DFT results

When Ga7Al (space group P-6m2) is calculated with HISS+SOC, the calculated electronic band gap is 0.0 eV.